ωB97X-D3(BJ) predicts that the product complex of the gas-phase ligand exchange InF3 + BCl3 → InClF2 + BCl2F (singlet) has an entropy at 298 K and 1 bar relative to the separated reactants of -161.0 J/(mol K), a F-B distance (additional bond between the two reactants) of 1.50 Å, a F-B Mayer bond order (additional bond between the two reactants) of 0.77 and a total Hirshfeld charge on the first reactant's atoms of 0.25 e.
r2SCAN+rVV10 predicts that a 5-atom Mn cluster on monolayer 1T-PtSe2 (lowest form found, unreacted with the surface) (remark: this method missed its lab check; rests on an intact structure that is metastable against reacting with the surface; a lower structure may have been missed; the flat form isn't level) has a binding energy per atom against free atoms (positive if bound) of 2.13 eV and an energy to split into adsorbed clusters of 3 and 2 atoms of 1.08 eV.
DFT (r2SCAN) predicts that a Ga atom (bonded to 4 O; 3.89 Å from the defect) at interstitial H (charge -1; as a hydroxyl; nearest metals Ga at 2.5 Å, Ga at 2.7 Å, In at 2.7 Å, In at 2.7 Å and Zn at 2.8 Å) in amorphous mixed oxide of indium, gallium and zinc in the atomic proportions 1:4:1 (remark: such values missed their lab check; a learned potential made the glass; metals trap two of the electrons, and in HSE06 such forms are almost never as stable as charge +1; includes a lasting rearrangement of the glass) has a quadrupole coupling C_Q of ⁷¹Ga of 14.9 MHz and a field-gradient asymmetry η of 0.85.
rev-vdW-DF2 gives the reaction Co(CH2CHCH2)(CO)3* → Co(CH2CHCH)(CO)3* + H* on Si-terminated CoSi2(111) precovered with 2.7 N(CH3)2 per nm² (periodic surface cell of 1.49 square nanometres) (remark: this method missed its lab check on clean surfaces' barriers; any barrier to entering the layer is left out) an energy of the transition state relative to the gas-phase reactant of -0.39 eV.
hybrid DFT (HSE06) gives a Zn substitutional on Al next to a Ca substitutional on Al (Zn(Al)–Ca(Al)) in wurtzite AlN (charge +1, spin 3/2, about Cs symmetry, nucleus: Ca with 5 N at 2.19 to 2.74 Å, part of the defect, 2.22 Å from the atom with the most spin) (remark: a state with opposed spins is lower; the ground state is unsure; the isotropic part lacks core polarization) a principal ⁴³Ca hyperfine value (smallest in size) of -17.3 MHz, a principal ⁴³Ca hyperfine value (middle in size) of -23.6 MHz and a principal ⁴³Ca hyperfine value (largest in size) of -26.0 MHz.
DFT (r2SCAN) predicts that a Zn substitutional on N (Zn(N)) in Ta4N3 [I4/mmm] (vacancy-ordered rock-salt structure, lowest-energy inequivalent site) (remark: not checked against measurements; the ideal crystal is unstable in this method) has a solution energy (against bulk Zn and N2) of 6.39 eV.
HSE06 on r2SCAN geometries gives a Zn atom (bonded to 4 O at 1.93 to 2.07 Å) in amorphous In-Zn oxide (In:Zn = 1:5) (defect-free, quenched sample 5) (remark: such values missed their lab check; a learned potential made the glass) a quadrupole coupling C_Q of ⁶⁷Zn of -20.4 MHz.
hybrid DFT (HSE06) predicts that Mg-doped wurtzite ZnS with Mg on 41.7% of cation sites (stress-free, Zn28Mg20S48 SQS supercell, one configuration) (remark: this method missed its lab check) has a theoretical band gap (counting any defect levels) of 3.78 eV.
DFT-PBEsol predicts that vacancy-mediated diffusion of substitutional Cu paired with a vacancy on the Rh sublattice along the Σ3 (112)[1-10] symmetric tilt boundary of CsCl-type RhAl (remark: not checked against measurements) has a migration barrier (along [1-10]) of 3.39 eV.
DFT (r2SCAN) predicts that a near-interface V_O–Cl defect in the Al2SiO5/GaN(0001) stack (Ga-face (0001) GaN/a-Al2SiO5 interface 1, 0.8 Å into the Al2SiO5) (remark: one site in one model; a lower structure may be missing; not checked against measurements) has a binding energy (positive if bound) relative to a free Cl atom (Fermi level at the VBM of GaN) of 1.80 eV and a binding energy (positive if bound) relative to a free Cl atom (Fermi level at mid-gap of GaN) of 2.98 eV.
r2SCAN+rVV10 gives the reaction O-Mg(C5H5)* + O3 → O-Mg(C5H5O3)* (oxidant's insertion; following O-H* + MgCp2 → O-Mg(C5H5)* + CpH; the grafted Mg is bonded to one O and one OH of the surface) on α-cristobalite SiO2(101) surface with a single-silanol density of 4.9 nm⁻² (1.63 nm² simulation cell) (remark: other bonds change too) a zero-point correction to the reaction energy (from the separated reactants to the product) of 0.13 eV.
ωB97M-V//ωB97X-D3(BJ) (ωB97X-V for some structures) gives the gas-phase conversion of RuO(NH2)2F2 to RuO(NH2)3F via protonolysis by NH3 with release of HF a Eckart tunneling factor at the highest transition state (100 °C) of 1.2, a Eckart tunneling factor at the highest transition state (200 °C) of 1.1, a Eckart tunneling factor at the highest transition state (300 °C) of 1.1 and a Eckart tunneling factor at the highest transition state (400 °C) of 1.1.
HSE06 ΔSCF on r2SCAN+rVV10 geometries gives a Cl atom (in Cl2OV; bonded to V; one of 2 alike) of the adsorbed product of the step Si-H* + VOCl3 → Si-VOCl2* + HCl on Si(100)-(2×1) with two H atoms per dimer, one at each end (adsorbed at a surface density of 0.85 × 10¹⁴ per cm²) (remark: its lab check passed, but had no case like this; the product may have lower forms; less sure, as electrons probably drifted into a level that the hole pulls down) a core-level Cl 2p3/2 binding energy (from the vacuum level of the adsorbate-free surface, calibrated to one measured line) of 203.73 eV.
RPBE//rev-vdW-DF2 gives Co(CO)3(NO) adsorbed on Co/Si-terminated CoSi(100) precovered with 3.4 CO per nm² (1.17 nm² cell) (remark: the same calculation in rev-vdW-DF2 missed its lab check on clean surfaces; an adsorbed state may be short-lived; it may split as it lands) an adsorption energy (negative if bound) of -0.19 eV.
RPBE//rev-vdW-DF2 predicts that the splitting of Al(CH2CHCH2)Cl* into AlCl* and CH2CHCH2* on the NiAl(100) surface with aluminum as the outermost layer (remark: the saddle has no imaginary mode on a rigid slab; the barrier may be too low, as DFT didn't follow the whole path) has an activation barrier from the adsorbed reactant of 0.49 eV.
rev-vdW-DF2 gives substitutional S at a top-layer Sc site of the Sc-terminated ScSi(010) surface (unit-cell axes c < a < b, S not retained on the lattice site) (remark: this method missed its lab check on pure metals; metastable, as the impurity lies over 1 eV lower away from the site) a substitution energy (S taken from gaseous H2S minus H2, Sc returned to solid Sc) of 1.00 eV and a segregation energy (from the like site 4.8 Å deep, negative if this site is favored) of -1.19 eV.
B3LYP-D4/C-PCM gives the third transition structure for aqueous oxidation of the In-P bond in In(OH)2(H2O)-PH2 (InP cluster) by H2O2 (1 further explicit water, etchant at 1 mol/L, multistep oxidation; at this point: 2 H transfers) a In-P distance (bond to the leaving group) of 2.587 Å and a magnitude of the imaginary frequency of 813 cm-1.
RPBE on rescaled r2SCAN geometries gives F at a vacancy trap on the Ti sublattice of Ti2AlN [P63/mmc] (remark: not checked against measurements) a log10 of the vacancies per host atom needed to trap half of the F (100 °C) of -13.2, a log10 of the vacancies per host atom needed to trap half of the F (400 °C) of -7.6 and a log10 of the vacancies per host atom needed to trap half of the F (800 °C) of -5.0.
DFT (r2SCAN) predicts that an O vacancy with added H near the interface of orthorhombic HfO2(100) on amorphous SiO2 (0.3 Å into the orthorhombic HfO2 from interface 1) (remark: one site in one model; the passivant doesn't stay bonded at the defect; its depth differs with its charge; the same calculation in HSE06 missed its lab check) has a transition level above valence band of orthorhombic HfO2 (+3/+1) of 2.58 eV.
RPBE//rev-vdW-DF2 predicts that the reaction AlCl3* → AlCl2* + Cl* on Al-terminated θ-CuAl2(001) precovered with 3.8 (Cp) per nm² (1.83 nm² cell) (remark: the surface itself rearranges; the layer rearranges into a higher form than its reference, and a lower one may exist; the search may have missed a lower arrangement of the layer; only an estimate, as no saddle converged; it binds differently on the clean surface; the clean surface's cell may differ in width) has an energy of the transition state less that on the clean surface, both relative to the gas of 2.55 eV.
BEEF-vdW on rev-vdW-DF2 geometries predicts that an ordered monolayer of the carboxylic acid C12H25NO2 (R-COOH → RCOO* + ½ H2, R = 11-aminoundecyl) on clean Co(0001) (3.81 × 10¹⁴ molecules/cm², 1 per cell) (remark: not checked against measurements) has a reaction energy per molecule (from the uncoated surface and the gas, negative if favourable) of -1.60 eV and a work function of the uncoated surface of 5.14 eV.
HSE06 on r2SCAN geometries gives an O atom (bonded to 3 Ga; 3.72 Å from the defect) at an O vacancy holding two H (charge +2; as one H on metal and a hydroxyl; the missing O was bonded to 1 In and 2 Ga; nearest metals Ga at 1.8 Å, In at 2.2 Å, Ga at 2.5 Å, Ga at 3.4 Å and Ga at 3.8 Å) in amorphous mixed oxide of indium, gallium and zinc in the atomic proportions 2:3:1 (remark: such values missed their lab check; a learned potential made the glass) a quadrupole coupling C_Q of ¹⁷O of 6.47 MHz.
harmonic transition-state theory on optB88-vdW//rev-vdW-DF2 predicts that the reaction Ru(acac)2(CO)2* → Ru(CH3C(O)CC(CH3)O)(acac)(CO)2* + H* on Al-terminated RuAl(100) precovered with 2.5 CH3 per nm² (1.61 nm² cell, acac: acetylacetonate) (remark: the same calculation in rev-vdW-DF2 missed its lab check on clean surfaces' barriers; the barrier may be far too high, as the path may not begin at the reactant's lowest pose; any barrier to entering the layer is left out; may be too fast, as any rise to the separated fragments isn't counted) has a log10 of the reaction probability per collision from the gas (300 °C, if the layer doesn't block it) of 0.0.
hybrid DFT (HSE06) gives S on O's site next to Y on Hf's site in monoclinic HfO2 [P21/c] (charge 0, spin 1/2, on the O site with 3 Hf at a mean 2.08 Å, about C1 symmetry, nucleus: Hf with 6 O at 2.07 to 2.19 Å and 1 S at 2.46 Å, 2.46 Å from the atom with the most spin) (remark: this charge is never the stable one; the isotropic part lacks core polarization) a principal ¹⁷⁷Hf hyperfine value (smallest in size) of -12.5 MHz, a principal ¹⁷⁷Hf hyperfine value (middle in size) of -13.1 MHz and a principal ¹⁷⁷Hf hyperfine value (largest in size) of -14.9 MHz.
r2SCAN with a full core hole predicts that an O atom (neighbours Ga at 1.89 Å (which has 5 O), In at 2.07 Å (5 O), In at 2.24 Å (5 O)) in amorphous mixed oxide of indium, gallium and zinc in the atomic proportions 4:1:1 (quenched structure 5, no defects, broadening of 1 eV, energy axis shifted so the ZnO peak matches experiment) (remark: such values missed their lab check; a learned potential made the glass) has an onset of the O K-edge absorption (where the cross-section reaches 0.25 Mb) of 531.28 eV, a centroid of the O K-edge absorption (over 528 to 548 eV) of 538.36 eV, a peak energy of the O K-edge absorption (1st of 3 peaks) of 533.3 eV, a peak energy of the O K-edge absorption (2nd of 3 peaks) of 537.3 eV and a peak energy of the O K-edge absorption (3rd of 3 peaks) of 544.6 eV.
a mean-field microkinetic model on optB88-vdW//rev-vdW-DF2 (worse than guessing on published processes) predicts that thermal ALD of CoAl on Al/Co-terminated CoAl(110) using Co(CH2CHCH2)(CO)3, AlCl3 and H2 in sequence (doses: 10 Pa for 2 s then 100 Pa for 10 s then 100 Pa for 10 s, with 5 s purges) (remark: this model missed its lab check; growth from the precursor alone may be false; the model has no sink for the precursor's carbon, so any that stays limits growth; unlimited, CVD-like growth from an endless supply of gas, off the film's composition, with solid C favoured) has a net Al growth per cycle (200 °C) of 0.00 atoms/nm² and a net Al growth per cycle (300 °C) of 0.012 atoms/nm².
r2SCAN on HSE06 geometries gives a Zr substitutional on Al next to an Y substitutional on Al (Zr(Al)–Y(Al)) in alpha-Al2O3 [R-3c] (charge 0, spin 1/2, about C3 symmetry, nucleus: O with 2 Al at 1.83 to 1.84 Å, 1 Zr at 2.16 Å and 1 Y at 2.28 Å, 2.16 Å from the atom with the most spin, mean of 3 alike) a quadrupole coupling eQVzz/h of ¹⁷O of -3.32 MHz and a net spin on the atom (in its Voronoi cell) of 0.044 electrons.
LAK on r2SCAN geometries gives C-substituted GaAlAs2 (P-4m2, 6.25% of the As sublattice, dopant concentration 1.4×10²¹ cm⁻³) (ordered-alloy model without spin-orbit coupling, periodic arrangement of neutral dopant atoms, undoped bulk r2SCAN cell dimensions) (remark: not checked against measurements) a Fermi level below the valence band edge of 0.258 eV and a Fermi level below the conduction band edge of 1.988 eV.
DFT (r2SCAN) predicts that a metal with a share of the trapped electrons at an O vacancy holding one H (charge -1; with two electrons trapped on metals) in a-InGaZnO4 (low density, 5.24 g/cc) (remark: such values missed their lab check; a learned potential made the glass; some sites may ionize in a larger cell; most sites are probably less stable than at charge +1) has a size of the quadrupole coupling C_Q of ⁷¹Ga (mean over 11 sites where that is Ga) of 20.7 MHz, a size of the quadrupole coupling C_Q of ⁷¹Ga (lowest of 11 sites where that is Ga) of 8.0 MHz, a size of the quadrupole coupling C_Q of ⁷¹Ga (highest of 11 sites where that is Ga) of 33.6 MHz and a scatter (1σ) of the size of the quadrupole coupling C_Q of ⁷¹Ga (over 11 sites where that is Ga) of 8.4 MHz.
DFT (r2SCAN) gives vacancy-mediated Mg diffusion in Zr [P63/mmc] (replacing zirconium, with a zirconium-site vacancy as its partner) (remark: not checked against measurements) a migration barrier (within the (001) plane) of 0.82 eV, a upper bound on the migration barrier (in all three dimensions) of 0.84 eV, a top of the highest hop in which the guest moves (above the lowest guest-vacancy pair) of 0.82 eV and a solute-vacancy binding energy (positive if they attract) of 0.03 eV.
r2SCAN+rVV10 predicts that a single F adatom on Nb(100) (remark: this method missed its lab check on barriers) has a hopping diffusion barrier in the easiest direction of 0.269 eV.
HSE06 on r2SCAN geometries predicts that substitutional N on the O site at a pure-edge threading dislocation (b = a) in ZnO [P63mc] (Burgers vector 1/3⟨11-20⟩, line along [0001], glide plane (1-100), core structure: 8 ring, one defect per 10.4 Å of line) (remark: not checked against measurements) has a most stable charge state (at the core, Fermi level at mid-gap) of -1 e, a most stable charge state (in the bulk, Fermi level at mid-gap) of 0.00 e, a transition level above the bulk valence band (+1/-1, at the core) of 1.25 eV, a transition level above the bulk valence band (+1/0, in the bulk) of 0.01 eV and a transition level above the bulk valence band (0/-1, in the bulk) of 1.38 eV.